DFT results

α-cristobalite SiO2(101) slab bearing 4.9 single silanols (≡Si-OH) per square nanometer of surface, band of the O-H stretch of weakly hydrogen-bonded OH bonded to Si (the higher in wavenumber of 2 such; 2 modes per cell) at the reacting site before the step O-SiMe3* + HfCl4 → O-HfCl3* + SiMe3Cl (earlier: SiMe3(NMe2) binds at O-H and loses NMe2 as HNMe2), simulation cell of 1.6 nm²
functional: rev-vdW-DF2
remark: such values missed their lab check in r2SCAN+rVV10
harmonic wavenumber (intensity-weighted mean): 3608 cm-1